First-principles data

Task: estimate the r²SCAN on HSE06 geometries result for a Sc–F defect pair (Sc_{Hf}–F_{O}) in ordered Hf₀.₅Zr₀.₅O₂ [Pc, no. 7] (polar orthorhombic phase, Hf and Zr in alternate (001) planes, charge -1, spin 1/2, on the O site with 2 Hf and 1 Zr at a mean 2.11 Å, about C1 symmetry, nucleus: Zr with 6 O at 2.08 to 2.27 Å and 1 F at 2.34 Å, with the most spin) (remark: hardly checked against measurements for such a metal; much of the isotropic part may be the PAW potential's error; the isotropic part is numerically unsure by about 3 MHz; the orbital term is left out, and may be large; the isotropic part lacks core polarization; in a test radical the isotropic part was over 25% off the all-electron value).
Answer: ⁹¹Zr isotropic hyperfine coupling constant 48.9 MHz

Task: estimate the PBEsol on HSE06 geometries result for a F–Nb defect pair (Fᵢ–Nb_{Zr}) in monoclinic ZrO₂ (charge -1, spin 1/2, about C1 symmetry, nucleus: Zr with 7 O at 2.06 to 2.24 Å, 3.42 Å from the atom with the most spin) (remark: hardly checked against measurements for such a metal; the isotropic part is numerically unsure by about 3 MHz; the isotropic part lacks core polarization).
Answer: ⁹¹Zr isotropic hyperfine coupling constant -9.83 MHz